DFT results

formula	system	method	remark	¹⁷O quadrupole coupling C_Q (eQV_zz/h) [MHz]	η (EFG)
low-density a-InGaZnO4 (ρ = 5.53 g/cm³)	O atom (bonded to 1 Ga and 2 Zn; to 1 In, 1 Ga and 2 Zn without the defect; 2.61 Å from the defect) at an O vacancy holding one H (charge -1; as H on metal; the missing O was bonded to 1 Ga and 2 Zn; nearest metals Ga at 1.8 Å, Zn at 2.1 Å, Zn at 2.6 Å, In at 2.9 Å and Ga at 3.1 Å)	DFT (r2SCAN)	such values missed their lab check; a learned potential made the glass; the structure isn't a minimum in HSE06; it may ionize in a larger cell; metals trap two of the electrons, and in HSE06 such forms are almost never as stable as charge +1; includes a lasting rearrangement of the glass	4.28	0.45